First-principles data

When the gas-phase ion-pair formation e⁻ + Ti(OMe) → Ti⁺ + OCH3⁻ + e⁻ is calculated with B2GP-PLYP-D3(BJ)//ωB97X-D3(BJ) (remark: not checked against measurements; a ground state's spin is unsure), the thermochemical threshold Eth(0 K) is 9.16 eV.
We ran B2GP-PLYP-D3(BJ)//ωB97X-D3(BJ) on the gas-phase dissociative electron attachment e⁻ + tBuOH → tBu⁻ + OH (parent molecule: tert-butanol) (remark: not checked against measurements) and found that its thermochemical threshold Eth(0 K) is 4.08 eV.
When the gas-phase dissociative electron attachment e⁻ + SnMe2F2 → SnMeF2⁻ + CH3 is calculated with ωB97M-V//ωB97X-D3(BJ) (remark: not checked against measurements), the thermochemical threshold Eth(0 K) is 0.08 eV.
When the gas-phase ion-pair formation e⁻ + Sn(vinyl)2 → Sn(vinyl)⁺ + C2H3⁻ + e⁻ is calculated with B2GP-PLYP-D3(BJ)//ωB97X-D3(BJ) (remark: not checked against measurements), the thermochemical threshold Eth(0 K) is 8.91 eV.
When the gas-phase dissociative ionization e⁻ + GaH2(OSiMe3) → GaH(OSiMe3)⁺ (rearranged) + H + 2 e⁻ is calculated with r2SCAN-D4//ωB97X-D3(BJ) (remark: not checked against measurements), the thermochemical threshold Eth(0 K) is 10.04 eV.
We ran r2SCAN-D4//ωB97X-D3(BJ) on the gas-phase dissociative electron attachment e⁻ + GeCl(OEt) → GeCl⁻ + OEt (remark: not checked against measurements; a structure keeps a stray imaginary mode) and found that its thermochemical threshold Eth(0 K) is 2.36 eV.
We ran B2GP-PLYP-D3(BJ)//ωB97X-D3(BJ) on the gas-phase dissociative electron attachment e⁻ + SiHMeCl2 → SiMeCl2⁻ + H (remark: not checked against measurements) and found that its thermochemical threshold Eth(0 K) is 1.72 eV.
We ran PBE0-D3(BJ)//ωB97X-D3(BJ) on the gas-phase dissociative electron attachment e⁻ + GaH2F → GaH2 + F⁻ (remark: not checked against measurements) and found that its thermochemical threshold Eth(0 K) is 2.29 eV.
When the gas-phase dissociative electron attachment e⁻ + Mo(NtBu)Me → MoMe + NtBu⁻ is calculated with B2GP-PLYP-D3(BJ)//ωB97X-D3(BJ) (remark: not checked against measurements), the thermochemical threshold Eth(0 K) is 4.21 eV.
We ran B2GP-PLYP-D3(BJ)//ωB97X-D3(BJ) on the gas-phase dissociative ionization e⁻ + Mo(CO)5(N2) → Mo(CO)5⁺ + N2 + 2 e⁻ (remark: not checked against measurements) and found that its thermochemical threshold Eth(0 K) is 9.35 eV.
We ran CCSD(T)//ωB97X-D3(BJ) on the gas-phase ion-pair formation e⁻ + InMe2(SMe) → InMe(SMe)⁺ + CH3⁻ + e⁻ (remark: not checked against measurements) and found that its thermochemical threshold Eth(0 K) is 8.98 eV.
We ran ωB97M-V//ωB97X-D3(BJ) on electron-impact production of F⁺ from gaseous AsF with neutral As and 2 free electrons in the final state (remark: not checked against measurements) and found that its thermochemical threshold Eth(0 K) is 21.66 eV.